PBEsol0 gives Cu2InGaS4 (space group I-4) a theoretical bandgap energy of 2.1 eV.
PET-MAD-S 1.6 (machine-learned potential) predicts that orthorhombic AlB₂P₃ (space group No. 63) (remark: doubtful: it includes the strain energy of another functional's geometry) has an E_f of 0.0 eV/atom.
GGA-PBE gives hexagonal TaNb₅C₆ (space group No. 174) (+2% isotropic strain within the (0001) plane) a near-Fermi-level density of states (DOS, window half-width ≈ 0.4 eV) of 0.537 states/eV per atom.
GGA-PBEsol gives HfWTi2Si4 (space group Pm) a length of lattice vector a of 4.993 Å, a b lattice parameter of 3.684 Å, a unit-cell edge length c of 6.461 Å, a ρ of 7.971 g/cm³, an average nearest-neighbor distance ⟨d_NN⟩ of 2.481 Å and a β (conventional cell) of 90.02 deg.